Computed values

## o-HfO2 (space group Pca2_1), Sr–Y defect pair (SrHf–YHf), minimum-energy configuration at every charge state
HSE06 hybrid DFT results
remark: not checked against measurements
change in formation energy at a hydrostatic volume change of -1.5% (charge -1, Fermi level at the valence band top): 429 meV
change in formation energy at a hydrostatic volume change of +1.5% (charge -1, Fermi level at the valence band top): -416 meV
change in formation energy at -2% biaxial strain in the (001) plane (charge -1, Fermi level at the valence band top): 614 meV
change in formation energy at +2% biaxial strain in the (001) plane (charge -1, Fermi level at the valence band top): -619 meV
change in formation energy at -1% strain under uniaxial stress along [100] (charge -1, Fermi level at the valence band top): 108 meV
change in formation energy at +1% strain under uniaxial stress along [100] (charge -1, Fermi level at the valence band top): -107 meV